First-principles data

[r2SCAN] Ag3SnF8 (space group C222, orthorhombic), recoil-free γ-ray resonance absorption by tin-119: isomer shift at Sn nuclei (CaSnO3 or SnO2 standard) = -0.21 mm/s, tin quadrupole splitting Δ = -0.44 mm/s, electric field gradient V_zz at Sn = 4.67 ×10²¹ V/m², EFG asymmetry (Sn) = 0.92
[r2SCAN] La2NiPt3Sb4 (space group P-4m2, tetragonal): number of electrons in occupied 5d states per La atom = 2.2, occupied La 5d band centre relative to E_F = -2.68 eV, number of electrons in occupied 4f states per La atom = 0.2, occupied La 4f band centre relative to E_F = -1.79 eV, number of electrons in occupied 3d states per Ni atom = 9.0, occupied Ni 3d band centre relative to E_F = -1.50 eV
[r2SCAN+rVV10] BaCa2MgSe4 (space group Cmcm): electric field gradient V_zz at Ba = -2.92 ×10²¹ V/m², EFG asymmetry (Ba) = 0.68, magnitude of the Ba quadrupole coupling constant = 16.7 MHz, Ba NQR frequency ν_NQR (highest line) = 8.95 MHz, electric field gradient V_zz at Ca = 1.07 ×10²¹ V/m², EFG asymmetry (Ca) = 0.21
[r2SCAN+rVV10] Rb2HoTmSe4 (space group P2/m): energy separation between the two highest valence bands = 0.00 eV